When Ga3Al2P5 [No. 119] (same cell size and shape as Ga3Al2As5) is calculated with DFT-PBE, the electron effective mass is 0.09 electron masses.
When HfPtS4 [No. 10] (+0.8% axial strain in the [001] direction) is calculated with rev-vdW-DF2, the electron effective mass is 0.42 electron masses.
We ran DFT-PBEsol on CsLuC2O6 [No. 15] (at p = 20 GPa) and found that its electron effective mass is 1.39 electron masses.
We ran DFT-r2SCAN on AlN (-1.6% axial strain in the [0001] direction) and found that its electron effective mass is 0.31 electron masses.
We ran mBJ on Cu3Ga2AlO6 [No. 12] and found that its electron effective mass is 0.59 electron masses.
When ScGe2SbTe5 [No. 156] (+2.4% (0001) biaxial strain, out-of-plane dimension fixed) is calculated with DFT (LDA), the electron effective mass is 0.25 electron masses.
We ran r2SCAN+rVV10 on SnSi5 [P21/m] (+2% biaxial strain in the (001) plane, other dimensions held) and found that its electron effective mass is 0.33 electron masses.
When marcasite-type RuAs2 [Pnnm] (+1.5% uniaxial strain along [010], other dimensions held) is calculated with DFT-r2SCAN, the electron effective mass is 0.77 electron masses.
When ScN [No. 194] ((0001) biaxial strain, ε = -1.5%) is calculated with DFT (LDA) (remark: doubtful: the gap is so narrow that the bands may be inverted), the electron effective mass is 0.30 electron masses.
When WSe3 [No. 130] is calculated with LAK, the electron effective mass is 0.40 electron masses.
When Bi4PO4I [No. 12] is calculated with DFT-r2SCAN, the electron effective mass is 0.19 electron masses.
We ran r2SCAN+D4 on InGaSSe [No. 6] (+1.5% axial strain in the [100] direction) and found that its electron effective mass is 0.14 electron masses.
We ran DFT-PBE on MgCdB4C4 [No. 10] and found that its electron effective mass is 0.53 electron masses.
We ran DFT-r2SCAN on Na2La2Ti3O10 [I4/mmm] and found that its electron effective mass is 0.62 electron masses.
We ran DFT-r2SCAN on HfZrTi2O8 [Cmm2] (remark: doubtful) and found that its electron effective mass is 3.61 electron masses.
We ran DFT-PBEsol on Sc3BN4 [P21/m] and found that its electron effective mass is 0.47 electron masses.
When W3MoTe8 [Pmm2] (+3% biaxial strain in the (010) plane) is calculated with DFT-PBE, the electron effective mass is 0.58 electron masses.
When Cd3BeS2Se2 [No. 35] is calculated with DFT-PBE, the electron effective mass is 0.14 electron masses.
When defect chalcopyrite ZnGa2S4 [No. 82] is calculated with SCAN, the electron effective mass is 0.25 electron masses.
When a sheet of PtSe2 (-2.4% uniaxial strain in its plane, at right angles to a shortest lattice vector) is calculated with DFT-PBEsol (remark: doubtful), the electron effective mass is 0.27 electron masses.
When Zr3GeSi2N8 [No. 6] is calculated with DFT-PBEsol, the electron effective mass is 0.47 electron masses.
We ran LAK on Hf2Zr3O10 [R-3m] (-3% uniaxial strain along [0001], other dimensions held) and found that its electron effective mass is 1.00 electron masses.
We ran DFT-PBE on Ba2ZrTiO6 [No. 25] and found that its electron effective mass is 0.70 electron masses.
We ran DFT-PBE on NaLaHf2O6 [No. 123] (at p = 3 GPa) (remark: doubtful) and found that its electron effective mass is 1.23 electron masses.
We ran DFT-PBEsol on Cs2PtC2 [No. 164] and found that its electron effective mass is 0.31 electron masses.
When half-Heusler ZrCoSb [No. 216] is calculated with WC, the electron effective mass is 1.74 electron masses.
We ran GFN1-xTB (tight binding) on BP [No. 187] (+2% (0001) biaxial strain, out-of-plane dimension fixed) (remark: doubtful) and found that its electron effective mass is 0.75 electron masses. In experiments on unstrained BP (zincblende, F-43m), the electron mass is 0.67 m_e (300 K).
We ran DFT-PBE on GaAl2P3 [No. 9] (+3.6% (010) biaxial strain, out-of-plane dimension fixed) (remark: doubtful) and found that its electron effective mass is 0.36 electron masses.
When ScTaO4 [Cmmm] is calculated with DFT-PBE (remark: doubtful), the electron effective mass is 0.88 electron masses.
When Al3PAs2 [Imm2] is calculated with PBEsol+D3(BJ) (remark: doubtful), the electron effective mass is 0.31 electron masses.
We ran DFT-PBEsol on CdSnAl4O8 [No. 12] and found that its electron effective mass is 0.83 electron masses.
We ran mBJ on RbO4Cl [No. 216] ((001) biaxial strain, ε = +2.4%) and found that its electron effective mass is 1.09 electron masses.